Task: estimate the RPBE result for a Re adatom on Cu(111) (remark: the same calculation in r2SCAN+rVV10 missed its lab check on metal adatoms).
Answer: atomic adsorption energy with respect to the isolated atom (negative means binding) -2.284 eV